Formula & Symmetry & Case & lab value & Method & Calculated band gap [eV] \\
\hline
trigonal Sc$_{2}$Ge$_{2}$Te$_{5}$ & #164 & - & - & GGA-PBE & 0.62 \\
orthorhombic InBNAs & #25 & - & - & GGA-PBE & 0.00 \\
BaFeO3 & Pm-3m & on the lattice of SrFeO3 & - & r2SCAN meta-GGA & 0.00 \\
GaSe & - & sheet & - & GGA-PBE & 1.81 \\
zinc-blende AlAs & #216 & uniaxial strain ε = +1.5% along [111] & unstrained AlAs (F-43m): band gap = 2.16 eV (298 K) & r²SCAN+D3(BJ) & 1.77 \\
rhombohedral Al$_{2}$PAs & #160 & +2.25% (11-20) biaxial strain & - & GGA-PBE & 1.21 \\
rhombohedral NiCoTiSi$_{3}$ & #160 & - & - & revTPSS & 0.00 \\
tetragonal Pb$_{3}$ZnO$_{4}$ & #99 & using the ZnSn$_{3}$O$_{4}$ cell parameters & - & PBE0@PBE & 2.72 \\
monoclinic Zn$_{2}$CdMgS$_{4}$ & #6 & +3% (001) biaxial strain & - & revPBE+D3(BJ) & 1.80 \\
cubic Na$_{3}$SbSe$_{4}$ & - & - & - & HSE03 & 1.63 \\
monoclinic ZnMgO$_{2}$ & #12 & - & Mg0.5Zn0.5O (alloy): band gap = 4.5 eV (film, metastable solid solution) & HSE06@PBE & 3.97 \\
hexagonal Cd$_{2}$Ca & #191 & - & - & DFT-LDA & 0.00 \\